YZr (Pbcm)
functional: DFT (PBEsol)
magnetic moment per atom: 0.00 μB per atom

graphite (carbon) (P63/mmc)
functional: Meep, on r2SCAN+rVV10
wire-grid extinction ratio (ER) at λ = 193 nm: 3.6 dB
wire-grid transmission for the passed polarisation at 193 nm: 20 %

NbHf4N4 (I4/m)
functional: DFT (r2SCAN)
width of the photon-energy range with indefinite permittivity: 0.00 eV
CIELAB chroma C*ab: 4
lightness in CIE L*a*b* colour space: 82
a* (+ red, − green): -2
b* value: 4
minimum plasma energy over polarizations: 2.77 eV

TmCo2Ga3 (Cmcm)
functional: DFT (r2SCAN)
ratio of the second-largest to the largest principal plasma energy: 0.93
solar absorptance αs (flat surface): 46 %
daylight transmittance at a film thickness of 10 nm: 32 %
Q_LSP (−ε′/ε″) at 633 nm: 0.02
power reflection coefficient at 633 nm: 49 %
reflectivity difference ΔR between polarisations at λ = 633 nm: 19 points

La5GeTe4 (I4/m)
functional: r2SCAN+rVV10
magnetic moment per atom: 0.00 μB per atom

MgZn3Se4 (I-42m)
functional: Boltzmann equation in the hybrid HSE06
proportion of lattice thermal conductivity due to interband phonon tunnelling at room temperature (Boltzmann transport, HSE06): 1.00 %
HSE06 Boltzmann-transport lattice thermal conductivity anisotropy (highest/lowest direction) at room temperature: 1.01
LTC in the most thermally resistive direction at room temperature from the phonon Boltzmann equation at the HSE06 level: 12.92 W/m·K
average fractional linewidth Γ/ω at room temperature from the HSE06 phonon BTE: 0.90 %
directionally averaged HSE06 κL at room temperature: 12.94 W/m·K

Rh2HoP2 (P4/nmm)
functional: DFT (r2SCAN)
E_form: -1.19 eV/atom

Zn2AsN3 (Cmc21)
functional: a fit to the RPA's screening (on r2SCAN's bands)
inverse screening length μ: 1.43 Å⁻¹

B20 SnRh
functional: Ziman's formula (on r2SCAN's electron-phonon coupling, with PBEsol's spin-orbit correction)
phonon-limited TCR at room temperature (r2SCAN, including any SOC correction): 0.355 % per K

antiperovskite PbLa3C
functional: PBEsol, at 300 K with vibrations
vibrationally corrected PBEsol equilibrium volume at room temperature: 27.75 A^3/atom

Sn2Be2As3P (C2)
functional: phonons at Γ and the response to a field (r2SCAN+rVV10)
static relative permittivity supplied to AMSET: 12.9
effective phonon energy for polar optical scattering: 31 meV

aragonite-type strontium carbonate
functional: r2SCAN's bands fitted to HSE06's (with spin-orbit coupling)
band-gap energy of the bands employed, from HSE06 with spin-orbit coupling (SOC): 6.48 eV

Al2MgSiN4 (I-42m), temperature: 300
functional: Boltzmann equation in the hybrid HSE06
HSE06-BTE ⟨κl⟩ at room temperature: 121.50 W/m·K
LTC in the most thermally resistive direction at room temperature from the phonon Boltzmann equation at the HSE06 level: 116.19 W/m·K
HSE06 Boltzmann-transport lattice thermal conductivity anisotropy (highest/lowest direction) at room temperature: 1.07
average fractional linewidth Γ/ω at room temperature from the HSE06 phonon BTE: 0.23 %
proportion of lattice thermal conductivity due to interband phonon tunnelling at room temperature (Boltzmann transport, HSE06): 0.15 %

Fe2O(PO4) (C2/c)
functional: r2SCAN+U, with PBEsol+U's ε∞
static dielectric constant: 26.8

Sc2GeO5 (C2/c)
functional: DFT (r2SCAN)
remark: without LO-TO splitting
ω_max(Γ): 848 cm⁻¹

BaCaSn (Pnma)
functional: a model fitted to full electron-phonon transport (PBEsol, on bands fitted to HSE06's, with spin-orbit coupling)
p-type PF_max (averaged over directions, model fitted to full electron-phonon matrix elements): 11 μW/(cm K²)

In4NiCa (Cmcm)
functional: r2SCAN+rVV10
color coordinate difference a* − b*: -1.4

AlZn2AgS4 (I-4), temperature: 300
functional: DFT (r2SCAN)
lattice thermal conductivity κL in the c direction at room temperature from the phonon BTE with the r2SCAN functional: 3.30 W/m·K
lattice thermal conductivity enhancement on isotopic purification at room temperature (r2SCAN): 1.36 %

zinc rhodium oxide spinel
functional: Boltzmann equation in r2SCAN
proportion of κL due to wave-like phonon tunnelling at room temperature (Boltzmann equation, r2SCAN): 0.79 %
ratio of κL in the most conductive direction to that in the least conductive at room temperature (Boltzmann transport, r²SCAN): 1.00
lowest principal lattice thermal conductivity at room temperature from the phonon Boltzmann equation with r2SCAN force constants: 52.54 W/m·K
⟨Γ/ω⟩ (phonon BTE, r2SCAN, 300 K): 0.34 %
mean κ_lat at room temperature obtained by solving the phonon Boltzmann equation with r2SCAN force constants: 52.54 W/m·K
r²SCAN κl,avg at room temperature and grain size d = 20 nm: 9.22 W/m·K

In2Ba3O6 (I4/mmm)
functional: r2SCAN+rVV10
magnetic moment per atom: 0.00 μB per atom

AgRh2Ba6 (C2/m)
functional: r2SCAN+rVV10
remark: the magnetic order is undecided
largest site-resolved magnetic moment: 0.02 Bohr magnetons
saturation magnetization: 0.01 T
absolute spin polarisation at the Fermi level: 15 %

Pt2Zr4N (Fd-3m)
functional: DFT (r2SCAN)
average volume per atom: 17.5 A^3/atom

IrFe5 (P-3m1)
functional: DFT (r2SCAN)
calculated energy gap: 0.00 eV

X1-gadolinium oxyorthosilicate
functional: hybrid DFT (HSE06)
phonon MFP at 50% of cumulative κL at room temperature from the HSE06 Boltzmann transport equation: 17.8 nm
relative weight of the four-phonon channel in the scattering of phonons that carry heat, from HSE06-based Boltzmann transport at room temperature: 9.0 %